## clean MgO(100), N atom (bonded to 2 C and Zr) of intact adsorbed Zr(NEtMe)4, areal coverage of 0.71 per square nanometer
HSE06 ΔSCF on r2SCAN+rVV10 geometries results
remark: not checked against measurements
N 1s photoemission binding-energy shift ΔE_b from the N site bonded to 2 C and Zr in an isolated TEMAZr molecule: -0.93 eV

## a-SiO2 (4.1 OH/nm²), N atom (in a molecule with no bond to the surface; bonded to 2 C and Si; accepting an H bond from O) of intact adsorbed trimethyl(pyrrolidino)silane, areal coverage of 0.69 per square nanometer
r2SCAN ΔSCF on r2SCAN+rVV10 geometries results
remark: not checked against measurements; one small patch, and a learned potential made the glass; the surface is metastable, as it has a lower form; at best metastable, as a reacted form is lower
core-level N 1s binding-energy shift (relative to N bonded to 2 C and Si in gaseous SiMe3(NC4H8)): 0.90 eV
initial-state part of the N 1s shift (relative to N bonded to 2 C and Si in gaseous SiMe3(NC4H8)): 1.70 eV
final-state (screening) part of the N 1s shift (relative to N bonded to 2 C and Si in gaseous SiMe3(NC4H8)): -0.80 eV

## Si(100)-(2×1):H,OH with one of each on every dimer and all OH along the same edge of the row, N atom (in C11H24N3Zr; bonded to H, 2 C and Zr) of reacted ZrCp(NMe2)3 (turned into C11H24N3Zr (with H from the slab, on O)), areal coverage of 0.85 per square nanometer
PBEsol ΔSCF on r2SCAN+rVV10 geometries results
remark: not checked against measurements; other products may be lower
N 1s BE shift vs. N bonded to 2 C and Zr in ZrCp(NMe2)3(g): 1.93 eV

## β-Si3N4, Sb-on-N substitution, charge 0, on the N site with 3 Si at 1.73 to 1.74 Å, atom: N with 3 Si at 1.76 Å, 4.8 Å from the defect
PBEsol ΔSCF on r2SCAN geometries results
remark: such values missed their lab check
ΔE_B(N 1s) relative to the same site in the perfect lattice: 0.33 eV
N 1s core-level binding energy shift relative to the average over N sites in the perfect crystal: 0.43 eV

## Mo(110) (clean surface), N atom (bonded to N and O, and to 2 Mo of the surface) of intact adsorbed N2O, areal coverage of 0.89 per square nanometer
r2SCAN ΔSCF on r2SCAN+rVV10 geometries results
remark: not checked against measurements; at best metastable, as a reacted form is lower
core-level N 1s binding-energy shift (relative to N bonded to N and O in gaseous N2O, after adding the adsorbate-free surface's work function): -8.14 eV
initial-state part of the N 1s shift (relative to N bonded to N and O in gaseous N2O, after adding the adsorbate-free surface's work function): -2.44 eV
final-state (screening) part of the N 1s shift (relative to N bonded to N and O in gaseous N2O, after adding the adsorbate-free surface's work function): -5.70 eV

## wurtzite GaN in P63mc, vacancy of Ga, charge -3, atom: N with 3 Ga at 1.84 to 1.85 Å, 2.1 Å from the defect
HSE06 ΔSCF on r2SCAN geometries results
remark: such values missed their lab check
N 1s core-electron binding energy shift (ΔCEBE) relative to the pristine lattice: -2.62 eV

## clean NiAl(110), N atom (bonded to 3 H, and to Al of the surface) of intact adsorbed NH3, areal coverage of 1.08 per square nanometer
RPBE ΔSCF on r2SCAN+rVV10 geometries results
remark: not checked against measurements
N 1s binding energy shift relative to N bonded to 3 H in gas-phase NH3, with the work function of the adsorbate-free surface added: -0.35 eV

## hydroxylated (-111) face of monoclinic-phase HfO2 bearing 2.3 terminal and 2.3 bridging OH groups per square nanometer, N atom (bonded to 2 N, and to Hf of the surface) of intact adsorbed benzotriazole, areal coverage of 0.76 per square nanometer
HSE06 ΔSCF on r2SCAN+rVV10 geometries results
remark: not checked against measurements
core-level N 1s binding-energy shift (relative to N bonded to 2 N in gaseous benzotriazole): -0.11 eV

## bare CoSi2(111), ending in a Si-Co-Si trilayer, N atom (bonded to 2 C and Hf) of intact adsorbed Hf(NEtMe)4, coverage 0.91 per nm²
RPBE ΔSCF on r2SCAN+rVV10 geometries results
remark: not checked against measurements; the hole is probably overscreened in this small cell
core-level N 1s binding-energy shift (relative to N bonded to 2 C and Hf in gaseous Hf(NEtMe)4, after adding the adsorbate-free surface's work function): 0.47 eV

## hydroxylated bixbyite In2O3(111), with 3.4 bridging OH per nm², N atom (in C6H18HfN3; bonded to 2 C and Hf; accepting an H bond from O; one of 3 alike) of the adsorbed product of the step O-H* + Hf(NMe2)4 → O-Hf(NMe2)3* + HNMe2, coverage 0.56 per nm²
PBEsol ΔSCF on r2SCAN+rVV10 geometries results
remark: not checked against measurements; the product may have lower forms
N 1s XPS peak shift in binding energy, with N bonded to 2 C and one Hf in vapor-phase Hf(NMe2)4 set to zero: -1.10 eV

## Ru(0001) (clean surface), N atom (in C2H6NSi; bonded to 2 C and Si) of reacted SiH3(NMe2) (split into C2H6NSi (on Ru) and 3 × H (on Ru)), areal coverage of 0.99 per square nanometer
PBEsol ΔSCF on r2SCAN+rVV10 geometries results
remark: not checked against measurements; other products may be lower
core-level N 1s binding-energy shift (relative to N bonded to 2 C and Si in gaseous SiH3(NMe2), after adding the adsorbate-free surface's work function): -0.81 eV

## fluorinated α-Al2O3(0001), with 15.3 bridging F per nm², N atom (in NH; bonded to H, and to F and 2 Al of the surface) of reacted NH (turned into FHN (with F from the slab, on Al)), coverage 0.73 per nm²
PBEsol ΔSCF on r2SCAN+rVV10 geometries results
remark: not checked against measurements; other products may be lower
ΔE_B(N 1s) relative to N bound to 3 H in NH3(g): 1.30 eV